With r2SCAN+rVV10, we obtain for YPSe₄(001) in P1̄ an ionisation energy of 6.2 eV.

With r²SCAN, we obtain for Ag₃TaS₄(100) in P4̄3m an ionisation energy of 4.6 eV.

With r2SCAN+rVV10, we obtain for GeSeS(110) in I2₁2₁2₁ an ionisation energy of 6.2 eV.

Calculations on Mg₂HgZn₂Se₅(001) in I4̄m2 with r2SCAN+rVV10 yield an ionisation energy of 6.2 eV.

Calculations on the (010) surface of K2Ag2SnTe4 in Fmm2 with r2SCAN+rVV10 yield an ionisation energy of 3.7 eV.

Calculations on CsYI₄(110) in C2/c with r2SCAN+rVV10 yield an ionisation energy of 5.6 eV.

Calculations on Na₂MgBr₄(201) in Cmmm with r2SCAN+rVV10 yield an ionisation energy of 6.8 eV.

Calculations on Tl₂HgSiTe₄(110) in I4̄2m with r²SCAN yield an ionisation energy of 4.6 eV.

Calculations on monocalcium aluminate(110) in Pna2₁ with r²SCAN yield an ionisation energy of 5.9 eV.

Calculations on Sc₃MoN₄(100) in I4̄3m with r²SCAN yield an ionisation energy of 2.9 eV.

With r2SCAN+rVV10, we obtain for BaZn(CN₂)₂(100) in Pbca an ionisation energy of 5.0 eV.

With r2SCAN+rVV10, we obtain for LiSrP(101̄0) in P6₃/mmc an ionisation energy of 3.2 eV.

With r²SCAN, we obtain for calcium orthostannate(111) in Pbam an ionisation energy of 5.0 eV.

With r²SCAN, we obtain for BiScO₄(100) in I4₁md an ionisation energy of 7.4 eV.

With r²SCAN, we obtain for Ca₆MnN₅(101̄2) in P6₃/mcm an ionisation energy of 2.1 eV.

With r²SCAN, we obtain for MgSiTeO₆(0001) in P3̄1c an ionisation energy of 6.6 eV.

With r2SCAN+rVV10, we obtain for CrP₂O₇(001) in P2₁ an ionisation energy of 8.9 eV.

Calculations on YCu₂O₄(111) in C2/c with r²SCAN yield an ionisation energy of 4.8 eV.

Calculations on CaYBiSe₄(001) in Pnma with r2SCAN+rVV10 yield an ionisation energy of 5.8 eV.

With r²SCAN, we obtain for barium zinc orthosilicate(101̄0) in P6₃ an ionisation energy of 6.1 eV.

With r2SCAN+rVV10, we obtain for strontium bromide iodide(011) in Pnma an ionisation energy of 6.7 eV.

Calculations on NiGe(BO₃)₂(101̄4) in R3̄ with r2SCAN+U+rVV10 yield an ionisation energy of 7.4 eV.

Calculations on the (111) surface of CaY2Te4 in P2/m with r²SCAN yield an ionisation energy of 5.2 eV.

Calculations on magnesium selenite(001) in Pnma with r2SCAN+rVV10 yield an ionisation energy of 6.7 eV.